{"compound": "surface reaction CH2CCH2* + O* ⟶ CH2CCH* + OH* on the Ru(0001) slab", "method": "rev-vdW-DF2", "stretched C-H bond length in the TS geometry (bond breaking) [Å]": 1.54, "hydrogen-oxygen distance in the activated complex (bond being formed) [Å]": 1.28, "rigid-slab imaginary frequency at the first-order saddle point, given as a positive number [cm-1]": 1581, "q_Bader(ads) at the TS [e]": -1.21, "zero-point energy correction to the forward activation energy [eV]": -0.13}
{"compound": "surface reaction C2H4* + O* ⟶ CH2CH* + OH* on the Mo(111) slab", "method": "rev-vdW-DF2", "stretched C-H bond length in the TS geometry (bond breaking) [Å]": 1.49, "hydrogen-oxygen distance in the activated complex (bond being formed) [Å]": 1.25, "rigid-slab imaginary frequency at the first-order saddle point, given as a positive number [cm-1]": 1506, "q_Bader(ads) at the TS [e]": -1.62, "zero-point energy correction to the forward activation energy [eV]": -0.15}